First-principles data

(010)-oriented GeSi2N4 surface (P2_1/m), 5.9 Å thin film
functional: DFT-PBEsol
ionization energy: 6.2 eV